First-principles data

With DFT (PBEsol), we obtain for the (10-10) face of wurtzite HgTe [P6_3mc, No. 186] (8.0 Å film) an ionization energy of 4.90 eV. In experiments on HgTe (F-43m), the ionisation energy is 5.5 eV (photoelectric threshold). Calculations on the (100) face of La4N3H3 [P2/m, No. 10] (6.0 Å film) with DFT (PBEsol) yield an ionization energy of 3.95 eV. Calculations on an atomically thin sheet of MoW2S6 [Cm, No. 8] (2 layers) with HSE06@PBE (remark: doubtful) yield an ionization energy of 5.45 eV. Calculations on the (010) surface of β-TaNO [P21/c] (5.1 Å film) with DFT (PBE) yield an ionization energy of 3.31 eV.